CuTiSiP [P4/nmm]; PET-OMAD-S (machine-learned potential); formation energy from the elements: -0.67 eV atom⁻¹
Sn3AuBa [I4mm]; WC; formation energy from the elements: -0.59 eV atom⁻¹
PtLaSb [P3m1]; rev-vdW-DF2; formation energy from the elements: -1.17 eV atom⁻¹
Zr2TiC [P-6m2]; BEEF-vdW; formation energy from the elements: -0.43 eV atom⁻¹
Mg2Si2PSbAs2 [C2]; LDA; formation energy from the elements: -0.24 eV atom⁻¹
dehydroxylated pyrophyllite (Al2Si4O11) [P-1]; HSE06+D3(BJ); formation energy from the elements: -2.97 eV atom⁻¹
LaTeF [P-6m2]; r2SCAN; formation energy from the elements: -3.09 eV atom⁻¹
AuSbS2 [Pm]; rev-vdW-DF2; formation energy from the elements: -0.03 eV atom⁻¹
W3TaSe4Te4 [Pmm2]; HSE06 (remark: doubtful: it includes the strain energy of another functional's geometry); formation energy from the elements: -0.44 eV atom⁻¹
CuRh2Zr [Fm-3m]; r2SCAN; formation energy from the elements: -0.58 eV atom⁻¹
WPbF6 [P312]; LDA (remark: doubtful: it relaxed to a cell whose proportions differ from the given one's by over 8%); formation energy from the elements: -2.43 eV atom⁻¹
Ga2Cs2Br5Cl [P1]; PBEsol; formation energy from the elements: -1.41 eV atom⁻¹